low-density a-InGaZnO<sub>4</sub> model with ρ = 5.24 g·cm⁻³, O atom (bonded to 1 In, 1 Ga and 1 Zn; 2.66 Å from the defect) at an O vacancy holding one H (charge -1; as H on metal; the missing O was bonded to 2 Ga and 2 Zn; nearest metals Ga at 1.8 Å, Zn at 2.5 Å, Ga at 2.9 Å, In at 3.3 Å and Zn at 3.5 Å)
functional: DFT (r2SCAN)
remark: such values missed their lab check; a learned potential made the glass; it may ionize in a larger cell; metals trap two of the electrons, and in HSE06 such forms are almost never as stable as charge +1; includes a lasting rearrangement of the glass
¹⁷O quadrupole coupling C_Q (eQV_zz/h): 5.29 MHz
electric field gradient asymmetry parameter: 0.37

amorphous In-Ga-Zn oxide (In:Ga:Zn = 5:1:3), O atom (bonded to 2 In and 2 Zn; 3.77 Å from the defect) at an O vacancy holding one H (charge +1; as H on metal; the missing O was bonded to 1 Ga and 2 Zn; nearest metals Ga at 1.9 Å, Zn at 2.0 Å, Zn at 2.3 Å, In at 3.0 Å and Ga at 3.4 Å)
functional: DFT (r2SCAN)
remark: such values missed their lab check; a learned potential made the glass
¹⁷O quadrupole coupling C_Q (eQV_zz/h): -3.32 MHz
electric field gradient asymmetry parameter: 0.89

amorphous In-Ga-Zn oxide (In:Ga:Zn = 2:1:2), O atom (bonded to 2 In, 1 Ga and 1 Zn; 2.76 Å from the defect) at an O vacancy holding one H (charge +1; as H on metal; the missing O was bonded to 3 In; nearest metals In at 2.1 Å, In at 2.1 Å, In at 2.6 Å, In at 3.3 Å and Zn at 3.5 Å)
functional: LAK on r²SCAN geometries
remark: such values missed their lab check; a learned potential made the glass; the sign means little, as η is near 1
¹⁷O quadrupole coupling C_Q (eQV_zz/h): -3.17 MHz

amorphous phase of In-Ga-Zn-O with 5:1:6 cation stoichiometry, O atom (bonded to 2 In and 2 Zn; 3.60 Å from the defect) at interstitial H (charge +1; as a hydroxyl; nearest metals Zn at 2.2 Å, Zn at 2.5 Å, In at 2.6 Å, In at 2.7 Å and Ga at 2.9 Å)
functional: LAK on r²SCAN geometries
remark: such values missed their lab check; a learned potential made the glass
¹⁷O quadrupole coupling C_Q (eQV_zz/h): 1.22 MHz

amorphous In-Ga-Zn oxide (In:Ga:Zn = 3:1:1), O atom (bonded to 2 In and 2 Ga; 3.33 Å from the defect) at interstitial H (charge -1; as H on metal; nearest metals In at 1.8 Å, Zn at 1.9 Å, Ga at 2.7 Å, In at 2.9 Å and In at 3.3 Å)
functional: DFT (r2SCAN)
remark: such values missed their lab check; a learned potential made the glass; usually not the lowest form at this charge; the sign means little, as η is near 1
¹⁷O quadrupole coupling C_Q (eQV_zz/h): -1.55 MHz
electric field gradient asymmetry parameter: 0.96

amorphous Ga<sub>2</sub>O<sub>3</sub>, O atom (bonded to 3 Ga; 3.53 Å from the defect) at an O vacancy (charge +2; the missing O was bonded to 4 Ga; nearest metals Ga at 1.9 Å, Ga at 2.1 Å, Ga at 2.4 Å, Ga at 2.6 Å and Ga at 3.1 Å)
functional: LAK on r²SCAN geometries
remark: such values missed their lab check; a learned potential made the glass
¹⁷O quadrupole coupling C_Q (eQV_zz/h): 5.75 MHz

amorphous In-Zn oxide (In:Zn = 5:1), O atom (bonded to 3 In and 1 Zn at 2.01 to 2.27 Å), defect-free, quenched sample 1
functional: DFT (r2SCAN)
remark: such values missed their lab check; a learned potential made the glass
¹⁷O quadrupole coupling C_Q (eQV_zz/h): -2.57 MHz
electric field gradient asymmetry parameter: 0.58

amorphous phase of In-Ga-Zn-O with 1:2:1 cation stoichiometry, O atom (bonded to 1 Ga and 3 Zn at 1.90 to 2.10 Å), melt-quench model no. 2, without defects
functional: LAK on r²SCAN geometries
remark: such values missed their lab check; a learned potential made the glass
¹⁷O quadrupole coupling C_Q (eQV_zz/h): 2.12 MHz

amorphous GaZnO_x (Ga/Zn = 1/1), O atom (neighbours Ga at 1.93 Å (which has 4 O), Ga at 1.97 Å (5 O), Zn at 2.04 Å (5 O), Zn at 2.04 Å (4 O); 2.94 Å from the defect) at an O vacancy holding one H (charge +1; as H on metal; the missing O was bonded to 2 Ga and 2 Zn; nearest metals Zn at 1.8 Å, Zn at 2.0 Å, Ga at 2.5 Å, Zn at 3.0 Å and Ga at 3.0 Å)
functional: LAK on r²SCAN geometries
remark: such values missed their lab check; a learned potential made the glass
¹⁷O quadrupole coupling C_Q (eQV_zz/h): -2.81 MHz
electric field gradient asymmetry parameter: 0.80

amorphous In-Ga oxide (In:Ga = 1:1), O atom (bonded to 1 In and 2 Ga; 3.74 Å from the defect) (the higher in coupling of 2 such) at interstitial H (charge +1; as a hydroxyl; nearest metals Ga at 2.3 Å, Ga at 2.3 Å, Ga at 2.5 Å, Ga at 2.9 Å and In at 3.2 Å)
functional: LAK on r²SCAN geometries
remark: such values missed their lab check; a learned potential made the glass
¹⁷O quadrupole coupling C_Q (eQV_zz/h): 5.07 MHz

amorphous InGaO_x (In/Ga = 3/1), O atom (bonded to 2 In and 1 Ga; 3.32 Å from the defect) at an O vacancy holding one H (charge +1; as H on metal; the missing O was bonded to 3 In and 1 Ga; nearest metals Ga at 1.8 Å, In at 2.3 Å, In at 2.4 Å, In at 2.8 Å and In at 3.7 Å)
functional: LAK on r²SCAN geometries
remark: such values missed their lab check; a learned potential made the glass
¹⁷O quadrupole coupling C_Q (eQV_zz/h): 4.97 MHz

amorphous phase of In-Ga-Zn-O with 2:2:1 cation stoichiometry, O atom (bonded to 1 In, 1 Ga and 2 Zn; 3.69 Å from the defect) at interstitial H (charge -1; as a hydroxyl; nearest metals Zn at 2.5 Å, In at 2.7 Å, Zn at 2.7 Å, In at 3.0 Å and Ga at 3.1 Å)
functional: DFT (r2SCAN)
remark: such values missed their lab check; a learned potential made the glass; metals trap two of the electrons, and in HSE06 such forms are almost never as stable as charge +1
¹⁷O quadrupole coupling C_Q (eQV_zz/h): 2.03 MHz
electric field gradient asymmetry parameter: 0.54

amorphous In<sub>2</sub>O<sub>3</sub>, O atom (bonded to 4 In; 3.05 Å from the defect) at an O vacancy (charge +2; the missing O was bonded to 3 In; nearest metals In at 2.5 Å, In at 2.7 Å, In at 2.8 Å, In at 2.9 Å and In at 3.6 Å)
functional: DFT (r2SCAN)
remark: such values missed their lab check; a learned potential made the glass
¹⁷O quadrupole coupling C_Q (eQV_zz/h): -1.28 MHz
electric field gradient asymmetry parameter: 0.53

amorphous phase of In-Ga-Zn-O with 1:1:4 cation stoichiometry, O atom (bonded to 1 In and 3 Zn; 2.69 Å from the defect) at interstitial H (charge -1; as H on metal; nearest metals Zn at 1.7 Å, In at 1.9 Å, Zn at 2.5 Å, In at 2.9 Å and Zn at 3.2 Å)
functional: LAK on r²SCAN geometries
remark: such values missed their lab check; a learned potential made the glass; usually not the lowest form at this charge
¹⁷O quadrupole coupling C_Q (eQV_zz/h): 3.04 MHz

amorphous phase of In-Ga-Zn-O with 10:1:1 cation stoichiometry, O atom (bonded to 3 In and 1 Zn at 2.10 to 2.20 Å), melt-quench model no. 1, without defects
functional: DFT (r2SCAN)
remark: such values missed their lab check; a learned potential made the glass
¹⁷O quadrupole coupling C_Q (eQV_zz/h): -1.91 MHz
electric field gradient asymmetry parameter: 0.66

amorphous In-Ga-Zn oxide (In:Ga:Zn = 1:1:2), O atom (bonded to 2 In and 2 Zn; to 2 In and 1 Zn without the defect; 3.01 Å from the defect) at interstitial H (charge -1; as a hydroxyl; nearest metals Ga at 2.5 Å, In at 2.7 Å, Ga at 2.8 Å, In at 3.0 Å and Zn at 3.1 Å)
functional: DFT (r2SCAN)
remark: such values missed their lab check; a learned potential made the glass; the structure isn't a minimum in HSE06; metals trap two of the electrons, and in HSE06 such forms are almost never as stable as charge +1; includes a lasting rearrangement of the glass
¹⁷O quadrupole coupling C_Q (eQV_zz/h): 2.52 MHz
electric field gradient asymmetry parameter: 0.61

amorphous phase of In-Ga-Zn-O with 3:1:2 cation stoichiometry, O atom (bonded to 1 Ga and 2 Zn at 1.79 to 2.05 Å), melt-quench model no. 4, without defects
functional: r²SCAN with semicore states
remark: such values missed their lab check; a learned potential made the glass
¹⁷O quadrupole coupling C_Q (eQV_zz/h): -2.23 MHz

amorphous InZnO_x (In/Zn = 1/2), O atom (bonded to 1 In and 3 Zn; 3.21 Å from the defect) at an O vacancy holding one H (charge +1; as H on metal; the missing O was bonded to 1 In and 2 Zn; nearest metals Zn at 1.9 Å, In at 2.0 Å, Zn at 2.0 Å, In at 3.2 Å and Zn at 3.3 Å)
functional: LAK on r²SCAN geometries
remark: such values missed their lab check; a learned potential made the glass
¹⁷O quadrupole coupling C_Q (eQV_zz/h): -2.42 MHz

amorphous phase of In-Ga-Zn-O with 2:1:1 cation stoichiometry, O atom (bonded to 2 In and 1 Ga at 1.87 to 2.20 Å), melt-quench model no. 2, without defects
functional: LAK on r²SCAN geometries
remark: such values missed their lab check; a learned potential made the glass
¹⁷O quadrupole coupling C_Q (eQV_zz/h): 4.12 MHz

amorphous phase of In-Ga-Zn-O with 3:2:1 cation stoichiometry, O atom (bonded to 1 In, 1 Ga and 2 Zn at 1.94 to 2.17 Å), melt-quench model no. 1, without defects
functional: HSE06 on r²SCAN geometries
remark: such values missed their lab check; a learned potential made the glass; the sign means little, as η is near 1
¹⁷O quadrupole coupling C_Q (eQV_zz/h): 3.63 MHz

amorphous GaZnO_x (Ga/Zn = 1/5), O atom (bonded to 1 Ga and 3 Zn; 3.06 Å from the defect) at an O vacancy (charge +2; the missing O was bonded to 4 Zn; nearest metals Zn at 2.1 Å, Zn at 2.3 Å, Zn at 2.3 Å, Zn at 2.4 Å and Zn at 2.9 Å)
functional: LAK on r²SCAN geometries
remark: such values missed their lab check; a learned potential made the glass
¹⁷O quadrupole coupling C_Q (eQV_zz/h): 3.57 MHz

amorphous InGaO_x (In/Ga = 1/2), O atom (bonded to 2 In and 1 Ga; 1.64 Å from the defect) at an O vacancy (charge +2; the missing O was bonded to 1 In and 2 Ga; nearest metals Ga at 1.7 Å, Ga at 1.9 Å, In at 2.2 Å, In at 3.2 Å and Ga at 3.5 Å)
functional: DFT (r2SCAN)
remark: such values missed their lab check; a learned potential made the glass
¹⁷O quadrupole coupling C_Q (eQV_zz/h): 4.90 MHz
electric field gradient asymmetry parameter: 0.51

amorphous GaZnO_x (Ga/Zn = 5/1), O atom (bonded to 2 Ga and 1 Zn; 2.88 Å from the defect) at interstitial H (charge -1; as H on metal; nearest metals Ga at 1.7 Å, Ga at 2.0 Å, Ga at 2.5 Å, Zn at 2.9 Å and Ga at 3.1 Å)
functional: HSE06 on r²SCAN geometries
remark: such values missed their lab check; a learned potential made the glass; usually not the lowest form at this charge
¹⁷O quadrupole coupling C_Q (eQV_zz/h): 3.49 MHz

amorphous InZnO_x (In/Zn = 2/1), O atom (bonded to 2 In and 2 Zn; 3.74 Å from the defect) at an O vacancy holding one H (charge +1; as H on metal; the missing O was bonded to 3 In and 1 Zn; nearest metals Zn at 2.2 Å, In at 2.2 Å, In at 2.3 Å, In at 2.3 Å and Zn at 3.4 Å)
functional: LAK on r²SCAN geometries
remark: such values missed their lab check; a learned potential made the glass
¹⁷O quadrupole coupling C_Q (eQV_zz/h): 2.19 MHz